Computed values

* zb-GaN:Sr,Ti with Sr on 4.17% and Ti on 4.17% of cation sites, 0 GPa, Ga44Sr2Ti2N48 quasirandom supercell, single configuration: PBEsol (remark: not checked against measurements) a 4.543 Å
* substitutional Zr on the W site in amorphous W50Si20N30, mean across local environments, one per site: RPBE on r2SCAN geometries (remark: not checked against measurements; a learned potential made the glass; some hops end in hardly any well; sites were chosen for an easy hop of the host's atom) vacancy-mediated migration barrier into an adjacent W vacancy 0.71 eV
* hydroxylated rutile SnO2(110) with 4.7 terminal and 4.7 bridging OH per nm², O atom (in CH4GaO; bonded to H and Ga; accepting an H bond from O, donating an H bond to O) of the adsorbed product of the step O-GaMe2* + H2O → O-GaMe(OH)* + CH4 (earlier: GaMe3 binds at O-H and loses Me as CH4), adsorbate coverage of 0.78 per nm²: PBEsol ΔSCF on r2SCAN+rVV10 geometries (remark: its lab check passed, but had no case like this; the product may have lower forms) O 1s binding energy (referenced to the vacuum level of the adsorbate-free surface, calibrated to one measured line) 536.61 eV, ΔBE(O 1s) vs. the substrate peak 0.66 eV
* Mn_Ni substitutional defect at the (101) twin boundary of MnP-type NiSi, areal solute density 0.99 atoms/nm²: PBEsol (remark: not checked against measurements; a lower structure may exist; the solute's site lies off the boundary plane; the functionals disagree on the sign) most-stable-site segregation energy, bulk NiSi same-site reference, negative when bound 0.69 eV
* ZB gallium arsenide, interstitial hydrogen next to gallium on the arsenic site, charge 0, spin 1/2, about Cs symmetry, nucleus: As with 4 Ga at 2.44 to 2.46 Å, 4.11 Å from the atom with the most spin, mean of 2 alike: DD-PBE0 on HSE06 geometries (remark: the isotropic part lacks core polarization) Fermi contact hyperfine constant of ⁷⁵As 21.1 MHz, b(⁷⁵As) (anisotropic hf term, A∥ = a + 2b) 14.6 MHz
* fluorinated (001)-oriented m-HfO2 slab with 7.6 bridge-bonded F atoms per nm², surface Hf atom (bonded to 4 O and 2 F, and to Br of the adsorbate; 0.9 Å below the adsorbate-free surface's top heavy atom) beside reacted HBr (split into Br (on Hf) and H (on O)), adsorbate coverage of 0.95 per nm²: r2SCAN on r2SCAN+rVV10 geometries (remark: one of several forms of this termination; the surface is metastable, as it has a lower form; other products may be lower) Bader atomic charge q(Hf) in the electronic ground state 2.65 e, Bader charge on Hf in the core-hole state, including the charge of the hole 2.75 e
* reaction 2 W(s) + NH3(g) → W2N(s) + 3/2 H2(g): r2SCAN+rVV10//rev-vdW-DF2 (remark: not checked against measurements) ΔE_rxn (electronic) 0.22 eV, Gibbs reaction energy at 200 °C, all gases at 1 bar each -0.22 eV, Gibbs reaction energy at 300 °C, all gases at 1 bar each -0.25 eV, Gibbs reaction energy at 400 °C, all gases at 1 bar each -0.29 eV
* (0001) face of beta-Si3N4 carrying 6.0 NH2 sites and 6.0 NH sites per nm², band of the Si-N stretch of NH2 bonded to Si (mixed with the motion of the slab's own bonds; 6 modes per cell) at the reacting site before the step N-MoF5* + NH3 → N-MoF4(NH2)* + HF (earlier: MoF6 binds at N-H and loses F as HF; one surface proton had also moved), supercell cross-section 1.5 nm²: r2SCAN+rVV10 (remark: such values missed their lab check in r2SCAN+rVV10; less sure, as it couples to atoms that were held) harmonic wave number of the lowest-energy mode in the band 858 cm⁻¹, harmonic frequency ω of the band's highest-frequency mode 895 cm⁻¹, band position in the harmonic approximation with the electric vector perpendicular to the surface 879 cm⁻¹, harmonic wavenumber ν̃ probed by an in-plane electric field 868 cm⁻¹
* wurtzite Al0.75Sc0.25N with Hf on 6.25% of the cation sites and compensating vacancies on 2.08% of the cation sites, (0001) film at 0% biaxial strain, one quasi-random Al32Sc12Hf3N48 cell, lowest unconstrained path found for polarization reversal in 48 formula units: HSE06 on r2SCAN+rVV10 geometries (remark: not checked against measurements) barrier height for polarization switching 54.8 meV per formula unit
* GaN(0001), with OH on three in four of the top Ga atoms and H2O on the rest, after adsorbing 5.7 HCl per nm², 1.05 nm² cell: HSE06//r2SCAN+rVV10 (remark: a rebuilt layer, which a real surface needn't reach; the polar slab has an unscreened field; the starting surface has a lower form) conduction band edge of the slab's upper half on the absolute (vacuum) scale -4.25 eV
* amorphous In-Ga-Zn oxide (In:Ga:Zn = 1:1:4), O atom (bonded to 2 In and 1 Zn at 1.86 to 2.10 Å), defect-free, quenched sample 6: r2SCAN (remark: such values missed their lab check; a learned potential made the glass) ¹⁷O NMR quadrupolar coupling parameter C_Q 5.22 MHz, quadrupole asymmetry parameter η 0.39
* gas-phase dissociation WCl5(NHtBu) → WCl5 + NHtBu: ωB97M-V//ωB97X-D3(BJ) (remark: not checked against measurements) dissociation energy at 0 K 2.00 eV